Calculated properties

When W2CoCu intermetallic (space group Pmm2, #25) is calculated with AM05, the calculated VBM–CBM gap is 0.00 eV.
We ran SOGGA on TiSn intermetallic (space group P6_3/mmc, #194) (remark: doubtful: it relaxed to a cell whose proportions differ from the given one's by over 8%) and found that its D(E) averaged from about 0.2 eV below to about 0.2 eV above EF is 0.866 states/eV per atom and its mean Fermi speed is 2.472 10⁵ m/s.
We ran HSE06 hybrid DFT on K3LaTb2S6 (space group C2/m) and found that its largest single-site spin moment (m_max) is 5.900 Bohr magnetons.
When Pt4SO3 (space group I-42m) is calculated with r2SCAN meta-GGA, the D(E) averaged from about 0.4 eV below to about 0.4 eV above EF is 0.171 states/eV per atom, the VRH shear modulus G is 39.99 GPa, the Young's modulus (Voigt–Reuss–Hill average) is 112.0 GPa, the frequency of the highest optical mode at Γ in the computed cell is 586.0 cm^-1, the energy relative to the composition-weighted average of PtS and PtO in their P42/mmc forms is 7.369 meV atom⁻¹ and the Poisson's ratio from the Hill-averaged bulk and shear moduli is 0.400.